1. wurtzite aluminum nitride: HSE06@PBE calculated smallest direct gap 5.537 eV [experimental value: band gap = 6.2 eV (wurtzite, 298 K)]